{"formula": "ScGaSn2", "sg": "P4/mmm", "xc": "r2SCAN", "colour CIELAB (L*)": 87, "colour CIELAB (a*)": 0.00, "colour CIELAB (b*)": 3, "colour CIELAB (C*)": 3}